DFT results

DFT-r2SCAN run on AgCu3S2 in P21 finished: formation enthalpy = -0.16 eV/atom
r²SCAN+U run on monoclinic Ni7 O8 in C2/m, no. 12 finished: formation enthalpy = -1.09 eV/atom
DFT-r2SCAN run on orthorhombic Ag1 Li4 Mn2 Sb3 in Imm2, no. 44 finished: formation enthalpy = -0.47 eV/atom
DFT-r2SCAN run on TlZrSe2 in P63/mmc finished: formation enthalpy = -1.18 eV/atom
r²SCAN+rVV10 run on tetragonal CoMn2O4 finished: formation enthalpy = -1.89 eV/atom
r²SCAN+U run on monoclinic Co1 K1 O4 Sn1 in P21/m, no. 11 finished: formation enthalpy = -1.68 eV/atom
DFT-r2SCAN run on Cd(CN)2 in P-3m1 finished: formation enthalpy = 0.67 eV/atom; vs experiment: Cd(CN)2 (Pn-3m): formation enthalpy 38.8 kcal/mol (298 K)
DFT-r2SCAN run on rhombohedral Bi1 Na3 S4 Zn1 in R3m, no. 160 finished: formation enthalpy = -0.97 eV/atom
DFT-r2SCAN run on Na6UMg2P in Pmmn finished: formation enthalpy = -0.16 eV/atom
r²SCAN+rVV10 run on monoclinic Ag3 Li1 O4 V1 in C2/m, no. 12 finished: formation enthalpy = -1.48 eV/atom
DFT-r2SCAN run on rhombohedral Rh3 S12 Sc5 in R-3, no. 148 finished: formation enthalpy = -1.56 eV/atom
optB86b-vdW run on Ca2La2InI5 in C2/m finished: formation enthalpy = -1.25 eV/atom
DFT-r2SCAN run on tetragonal Mn1 O6 Sr2 V1 in I4/mmm, no. 139 finished: formation enthalpy = -2.81 eV/atom
DFT-r2SCAN run on Sc3RhC4 in Immm finished: formation enthalpy = -0.61 eV/atom
DFT-r2SCAN run on zinc-blende InSb finished: formation enthalpy = -0.25 eV/atom; vs experiment: formation enthalpy -30.5 kJ/mol (298.15 K)
DFT-r2SCAN run on cubic Re1 Rh1 Zr2 in Pm-3m, no. 221 finished: formation enthalpy = -0.64 eV/atom